| Formula | Symmetry | System | Method | Remark | Result |
|---|---|---|---|---|---|
| orthorhombic PdPtFe2 (110) | Pmmm | 4.3 Å film | GGA-PBEsol | - | near-Fermi-level density of states (DOS, window half-width ≈ 0.2 eV) 0.895 states/eV per atom; degree of spin polarisation around EF -64.61 %; maximum atom-resolved spin moment 3.007 μ_B |
| ScZrGa2Ge2 | Amm2 | (010) surface, 5.8 Å film | r²SCAN | doubtful | near-Fermi-level density of states (DOS, window half-width ≈ 0.2 eV) 0.464 states/eV per atom |
| ZrS | - | (110)-oriented film, about 8 Å thick | DFT-LDA | - | near-Fermi-level density of states (DOS, window half-width ≈ 0.2 eV) 0.571 states/eV per atom |
| MnFeNi | I4mm | (110) surface, 8.6 Å film | GGA-PBEsol | doubtful | near-Fermi-level density of states (DOS, window half-width ≈ 0.2 eV) 1.230 states/eV per atom; degree of spin polarisation around EF -7.09 %; maximum atom-resolved spin moment 3.680 μ_B |
| PtPdSi2 | Pmc21 | (010) surface, 18.2 Å film | GGA-PBE | - | near-Fermi-level density of states (DOS, window half-width ≈ 0.2 eV) 0.433 states/eV per atom |
| 1T-TiSe2 | - | nanosheet, 5 layers | DFT-LDA | - | near-Fermi-level density of states (DOS, window half-width ≈ 0.2 eV) 0.311 states/eV per atom |
| LaAlGe | I41md | (110) surface, 6.2 Å film | GGA-PBE | - | near-Fermi-level density of states (DOS, window half-width ≈ 0.2 eV) 0.428 states/eV per atom |
| TiSi2-type TiGe2 | - | - | optB88-vdW | - | near-Fermi-level density of states (DOS, window half-width ≈ 0.2 eV) 0.373 states/eV per atom |
| orthorhombic PtPd5Ge3 (010) | Amm2 | 17.3 Å film | GGA-PBE | - | near-Fermi-level density of states (DOS, window half-width ≈ 0.2 eV) 0.260 states/eV per atom |
| YGa2 | P6/mmm | (11-20) surface, 4.2 Å film | GGA-PBEsol | doubtful | near-Fermi-level density of states (DOS, window half-width ≈ 0.2 eV) 0.917 states/eV per atom |
| orthorhombic SnCuAg2 (100) | Pmn21 | 4.6 Å film | GGA-PBEsol | - | near-Fermi-level density of states (DOS, window half-width ≈ 0.2 eV) 0.491 states/eV per atom |
| tetragonal Ni2LaP2 | I4/mmm | - | r²SCAN | - | near-Fermi-level density of states (DOS, window half-width ≈ 0.2 eV) 0.367 states/eV per atom |
| orthorhombic Mo2NbTi (010) | Imm2 | 8.8 Å film | GGA-PBE | - | near-Fermi-level density of states (DOS, window half-width ≈ 0.2 eV) 1.091 states/eV per atom |
| trigonal In3Ni2 (0001) | P-3m1 | 10.7 Å film | GGA-PBEsol | - | near-Fermi-level density of states (DOS, window half-width ≈ 0.2 eV) 0.506 states/eV per atom |
| hexagonal Ni3W2Si (10-10) | P63/mmc | 12.3 Å film | r²SCAN | - | near-Fermi-level density of states (DOS, window half-width ≈ 0.2 eV) 1.055 states/eV per atom |
| monoclinic ordered Hf0.5Ti0.5Si (010) | P21/m | 5.6 Å film | WC | - | near-Fermi-level density of states (DOS, window half-width ≈ 0.2 eV) 0.516 states/eV per atom |